crystal & space group & case & theory & remark & result \\
\hline
3C-SiC & F-43m & Ga on C's site, charge -1, no free-carrier scattering, 1e20 defects/cm³ & HSE06 (partly with r2SCAN force constants) + T-matrix and Boltzmann transport & the same calculation in r2SCAN missed its lab check on dopants that give free carriers; the defect's scattering is probably a little low; may not be converged in the phonon mesh & lattice thermal conductivity at 300 K (free paths limited by boundaries to 20 nm) 28.6 W/(m K); lattice thermal conductivity at 300 K (free paths limited by boundaries to 100 nm) 59.7 W/(m K); lattice thermal conductivity at 300 K (free paths limited by boundaries to 1000 nm) 97.3 W/(m K) \\
gas-phase dissociative ionization e⁻ + ZnEt2(py) → ZnEt2 + pyridine⁺ + 2 e⁻ & - & py: pyridine & ωB97M-V//ωB97X-D3(BJ) & not checked against measurements & thermochemical threshold energy at 0 K 9.54 eV \\
the reaction AlH2(iPr-amd)* → AlH(iPr-amd)* + H* on Al/Co-terminated CoAl(110) & - & iPr-amd: N,N'-diisopropylacetamidinate & r2SCAN+rVV10//rev-vdW-DF2 & the same calculation in rev-vdW-DF2 missed its lab check; the slab's lower magnetic state isn't used & activation barrier from the adsorbed reactant 0.06 eV; energy of the transition state relative to the gas-phase reactant -4.40 eV \\
gaseous (allyl)(cyclopentadienyl)palladium (PdCp(allyl)) & - & C atom (bonded to H, 2 C and Pd; C-C 1.42 Å, C-Pd 2.06 Å), isolated gas-phase molecule & r2SCAN on r2SCAN+rVV10 geometries & - & Bader charge of C (ground state) -0.07 e; Bader charge of C (with the core hole, counting its charge) -1.20 e \\
TiNCl3 on N/Ti-terminated TiN(100) & - & - & r2SCAN+rVV10//rev-vdW-DF2 & the same calculation in rev-vdW-DF2 missed its lab check & formation energy (against Ti(s), HCl(g), NH3(g) and H2(g)) -7.34 eV \\
SiO$_2$ on (111) silicon & - & Si atom (bonded to 1 O at 1.67 Å and 3 Si at 2.32 to 2.38 Å; 5.4 Å from the defect's centre; 0.8 Å into the Si from the interface) at interstitial H (charge +1; 1.2 Å into the amorphous SiO2 from the interface) in a stack & r2SCAN ΔSCF on HSE06 geometries & atoms' shifts narrowly missed their lab check; one small model of the interface; a lower structure may be missing; the frozen core made Si's shifts 12% too large in test molecules & core-level Si 2p binding-energy shift (relative to the same atom without the defect) 0.37 eV \\
the aqueous cleavage of the Si-O bond of Si(OH)3-OAs(OH)2 (a cluster model of arsenic-doped oxide) by water (helped by H3PO4) & - & 3 further explicit waters, etchant at 1 mol/L, associative path & LC-ωPBE-D3(BJ)/SMD//B3LYP-D4 & this method missed its lab check & Gibbs energy barrier at 25 °C (largest rise from the reactants or any minimum reached first) 71.5 kJ/mol; log10 of the Eyring rate per bond in s⁻¹ (25 °C, 1 mol/L of etchant) 0.3 \\
amorphous Ta$_2$O$_5$ with 4.7 OH per 100 Å² of surface & - & HfCl4 adsorbed on a full inhibitor layer of butylphosphonic acid (bound by BuPO3H2 + OH* → PC4H10O3* + H2O; 4.7 per nm²), in-plane cell area 1.27 nm² & transition-state theory on r2SCAN+rVV10 & not checked against measurements; one patch of a glass that a learned potential made; the slab has a lower form; with estimated vibrations & Arrhenius activation energy of molecular desorption (250 °C) 0.39 eV; log10 of the prefactor of molecular desorption in s⁻¹ (250 °C) 16.5; log10 of the rate constant of molecular desorption in s⁻¹ (150 °C) 11.8; log10 of the rate constant of molecular desorption in s⁻¹ (250 °C) 12.7 \\
Cu_Al substitutional defect at the coincidence interface between Al$_3$Sc(111) and O-terminated SiO$_2$(0001) (α-quartz) & - & 1 solute per 0.87 nm², 3:4 surface unit cell match, twist angle 30°, SiO$_2$ strain 1.7% and 1.7% & r2SCAN & this method missed its lab check; an idealized interface, with no sites tried inside the SiO2; the partner has distorted; a lower structure may exist; the conductor would break within itself first; the fracture surfaces are metastable; the bare oxygen-rich face may have a lower form & Rice-Wang change in the work of separation per solute atom (negative if embrittling) (solute on the Al3Sc fracture surface) 0.96 eV; change in the work of separation per area (solute on the Al3Sc fracture surface) 0.18 J/m² \\
NiSi & Pnma, orthorhombic & randomly placed Ni atoms on Si sites, 6.2 defects per 100 lattice sites, i.e. 12% of the Si sublattice & PBEsol & many defects may have changed form on relaxing; a cell changed shape, which a film might not allow; not fully relaxed & root-mean-square displacement of the atoms from their lattice sites 0.24 Å; largest principal strain against the perfect crystal at equal volume (in any cell, uncertain by up to 2 points) 12.5 % \\
the gas-phase reaction Nb(NtBu)(OiPr)3 → Nb(NtBu)(OH)(OiPr)2 + propene & - & - & transition-state theory on ωB97M(2)//PBE0-D3(BJ) & not checked against measurements & log10 of the high-pressure rate constant in s⁻¹ (200 °C) -14.9; log10 of the high-pressure rate constant in s⁻¹ (300 °C) -9.8; log10 of the high-pressure rate constant in s⁻¹ (400 °C) -6.2 \\
wurtzite GaN & P63mc & P on N's site next to interstitial F, charge +1, atom: Ga with 4 N at 1.89 to 2.42 Å and 1 F at 1.94 Å, 1.9 Å from the defect & r2SCAN ΔSCF & such values missed their lab check, which had only other elements & core-level Ga 2p binding-energy shift (relative to the perfect crystal) 1.00 eV; initial-state part of the Ga 2p shift (relative to the perfect crystal) 0.95 eV; final-state (screening) part of the Ga 2p shift (relative to the perfect crystal) 0.05 eV \\
electron-impact dissociative attachment of BH$_2$(OH$_2$) gas forming BH(OH$_2$) and H⁻ & - & - & ωB97M-V//ωB97X-D3(BJ) & not checked against measurements; a structure keeps a stray imaginary mode; the neutral has a lower form & thermochemical threshold energy at 0 K 2.93 eV \\
hydroxylated ($\bar{1}$11) surface of monoclinic HfO$_2$ with 2.3 terminal OH/nm² and 2.3 bridging OH/nm² & - & band of the bend of OH bonded to two Hf (the lower in wavenumber of 2 such; 2 modes per cell) at the reacting site before the step O-H* + MoO2Cl2 → O-MoO2Cl* + HCl, 1.3 nm² per periodic cell & r2SCAN+rVV10 & not checked against measurements & infrared intensity (per cell, field normal to the surface) 58 km/mol \\
gaseous TaF4(NHMe)⁺ & - & doublet, cation of: tetrafluoro(methylamido)tantalum & ωB97X-D3(BJ) & - & Hirshfeld charge on the Ta atom 1.15 e; Hirshfeld charge on each F atom -0.14 e; Hirshfeld charge on the methylamido ligand 0.41 e; Hirshfeld spin population on the Ta atom 0.03; Hirshfeld spin population on each F atom 0.00; Hirshfeld spin population on the methylamido ligand 0.94 \\
interstitial H near the interface of ZrO2/SiO2 on Si(001) & - & 6.5 Å into the Si from interface 1, the upper (001) face of Si against SiO2, bonded to 2 Si at charge +1, bonded to 1 Si at charge -1 & TASK & one site in one model; a metastable level in HSE06; the same calculation in HSE06 missed its lab check & transition level above valence band of Si (0/-1) 0.62 eV \\